monoclinic Pb4SnSTe4 (space group Cm), As-for-Te substitution (site 4 of 4), 1 out of 12 | LDA | substitution energy 0.88 eV